At the r²SCAN level, Ta on Ga's site in α-Ga2O3 (space group R-3c) shows a Ta–O nearest-neighbour bond length for charge +2 of 1.92 Å, a distance of the Ta atom from the lattice site, charge +2 of 0.03 Å, a Ta–O nearest-neighbour bond length for charge +1 of 1.92 Å and a distance of the Ta atom from the lattice site, charge +1 of 0.05 Å.